Calculated properties

Task: estimate the result of a mean-field microkinetic model on optB88-vdW//rev-vdW-DF2 (worse than guessing on published processes) for the W(CH3)6/H2 thermal ALD process for W on W(110) (doses: 10 Pa for 2 s then 100 Pa for 10 s, with 5 s purges) (remark: this model missed its lab check; the model has no sink for the precursor's carbon, so any that stays limits growth; saturation is unsure, as dense layers rebuild the surface; no growth of W, with solid C favoured; that may be false, as this functional puts deposition too far uphill).
Answer: net areal density of W atoms added per cycle at 100 °C 0.00 atoms/nm², net areal density of W atoms added per cycle at 200 °C 0.00 atoms/nm², net areal density of W atoms added per cycle at 300 °C 0.00 atoms/nm² and net areal density of W atoms added per cycle at 400 °C 0.0089 atoms/nm²